compound  symmetry  case  functional  result
(1 1 0)-oriented ordered Mg0.5Cd0.5S0.5Se0.5 surface  P4/mmm  10.9 Å film  HISS  theoretical minimum direct energy gap 2.211 eV
Y6In2CO  Fm-3m  neutral carbon interstitial, 30-atom cell, from the pure elements  DFT (r2SCAN)  formation energy E_f 0.69 eV